Computed values

With MACE-MPA-0 (machine-learned potential), we obtain for Mo<sub>2</sub>PtRh [I4/mmm, #139] a heat of formation of -0.24 eV/atom. With PBEsol, we obtain for TaAlPt4 [F-43m] a heat of formation of -0.22 eV/atom. With rev-vdW-DF2, we obtain for Sc<sub>2</sub>ZrAlC [P4/mmm, #123] (remark: doubtful: it includes the strain energy of another functional's geometry) a heat of formation of -0.66 eV/atom. With HSE06+D3(BJ), we obtain for ordered InI<sub>0.5</sub>Cl<sub>0.5</sub>Br<sub>2</sub> [P1, #1] a heat of formation of -1.15 eV/atom. Calculations on K<sub>3</sub>Ag<sub>3</sub>Sb<sub>2</sub> [R-3m, #166] with PET-OMat-S+D3(BJ) (machine-learned potential) yield a heat of formation of -0.30 eV/atom. With vdW-DF2, we obtain for LaSn<sub>2</sub> [P-3m1, #164] a heat of formation of -0.39 eV/atom. Calculations on RuAgZnSn [F-43m, #216] with r2SCAN yield a heat of formation of 0.13 eV/atom. With HSE06, we obtain for TaAu<sub>2</sub> [I4/mmm, #139] a heat of formation of 0.06 eV/atom. Calculations on MgPtP [P-6m2] with LDA yield a heat of formation of -0.67 eV/atom. Calculations on ScLa [P-6m2, #187] with PET-OMat-S (machine-learned potential) yield a heat of formation of 0.12 eV/atom. Calculations on ordered Sr<sub>0.25</sub>Ca<sub>0.75</sub>AuP [C2/m, #12] with r2SCAN+SOC yield a heat of formation of -1.03 eV/atom. With N12, we obtain for BaSr<sub>2</sub>S<sub>3</sub> [Immm, #71] a heat of formation of -1.96 eV/atom.